Simulation summary

At the DFT-HSE06 level, the (100) surface of Ba2CrO5 (space group C2/m) (ending in O over Cr, from the bulk band edges) shows an electron affinity (EA) of 4.05 eV.
According to DFT-HSE06, a (001)-oriented Cu2Ga2TeS3 surface (space group No. 5) (Cu termination above Te, from the bulk band edges) has an electron affinity (EA) of 3.73 eV.
At the DFT-r2SCAN level, a (001)-oriented RuPS surface (space group No. 14) (P termination above S, from the bulk band edges) shows an electron affinity (EA) of 4.88 eV.
According to r2SCAN+rVV10, the (10-2) surface of KHC2O4 (space group P21/c) (ending in O over C, from the bulk band edges) has an electron affinity (EA) of 3.28 eV.